First-principles data

orthorhombic Sr2V3O18Se5 (#62) by PBE0 → local spin moment on V 0.70 μ_B
hexagonal V6BaO11 (#194) by r2SCAN+U → local spin moment on V 1.46 μ_B